α-Mg<sub>2</sub>V<sub>2</sub>O<sub>7</sub>
functional: DFT-HSE06
net moment: 0.0 μB/atom

Sr3Fe3SbSi2O14 (P321)
functional: r2SCAN+U+rVV10
remark: the magnetic order is undecided
net moment: 0.2 μB/atom

Hf6 N5 (C2/m)
functional: DFT-PBEsol
net moment: 0.0 μB/atom

Ge1 Mg1 N4 Sr3 (Pnna)
functional: DFT-HSE06
net moment: 0.0 μB/atom

Sb1 Sc3 Te3 (P2<sub>1</sub>/m)
functional: r2SCAN+rVV10
net moment: 0.0 μB/atom

Ba3CaGa3 (P63/mmc)
functional: DFT-r2SCAN
net moment: 0.0 μB/atom

As2 Ge1 Mg1 (I-42d)
functional: HSE06+D3
net moment: 0.0 μB/atom

Al6 Co1 Ga2 (P-62m)
functional: DFT-r2SCAN
net moment: 0.0 μB/atom